crystal  symmetry  case  method  μ(Fe) [μB]
platinum  Fm-3m, cubic  iron as a solute on the (111) face, Fe dopant occupying a step-edge Pt lattice site, one dopant per 8.3 Å step length, non-reconstructed (332) vicinal slab, 12.8 Å terraces, close-packed B-step with a triangular microfacet  RPBE on rescaled PBEsol geometries  3.4